{"formula": "CoSi2", "sg": "Fm-3m", "case": "interstitial Cr next to a vacancy of Co, in a hole beside the vacant site", "xc": "RPBE", "remark": "not checked against measurements; it's magnetic in only some functionals", "formation energy relative to that of Cr on Co's site [eV]": -0.70, "formation energy relative to that of Cr's most stable site (extreme Co-rich limit, where a native defect costs no energy) [eV]": 1.38, "formation energy relative to that of Cr's most stable site (extreme Si-rich limit, where a native defect costs no energy) [eV]": 0.47, "formation energy relative to that of Cr's most stable site (chemical potentials midway between their two extremes) [eV]": 0.92}